compound, case, method, remark, result
an N vacancy near the interface of Si3N4 on Si(001), "0.2 Å into the amorphous Si3N4 from interface 2, at a site bonded to 3 Si", HSE06, one site in one model; a metastable level; this method missed its lab check, vertical level above valence band of Si (charge +3 to +2) 0.34 eV; relaxation energy after the vertical transition (charge +3 to +2) 0.27 eV; vertical level above valence band of Si (charge +2 to +3) -0.25 eV; relaxation energy after the vertical transition (charge +2 to +3) 0.32 eV; mass-weighted displacement ΔQ between the charge states (+3/+2) 2.1 amu^½ Å
interstitial H near the interface of SiO2 on Si(111), "2.5 Å into the Si from interface 2, bonded to 2 Si at charge +1, bonded to 1 Si at charge -1", HSE06, one site in one model; a metastable level; this method missed its lab check, vertical level above valence band of Si (charge 0 to +1) 0.75 eV; relaxation energy after the vertical transition (charge 0 to +1) 0.18 eV; mass-weighted displacement ΔQ between the charge states (+1/0) 1.8 amu^½ Å